AlMe2(OiPr) adsorbed on bare monoclinic HfO2(001), coverage 0.95 per nm², intact
functional: r2SCAN+rVV10
remark: the surface is metastable, as it has a lower form; at best metastable, as a reacted form is lower in r2SCAN+rVV10; a bond of the surface opens
shortest bond from adsorbate O to surface Hf: 2.08 Å
shortest bond from adsorbate Al to surface O: 1.79 Å
largest change in Al-O bond length on adsorption: 0.198 Å
largest change in C-O bond length on adsorption: 0.077 Å
largest change in Al-C bond length on adsorption: 0.043 Å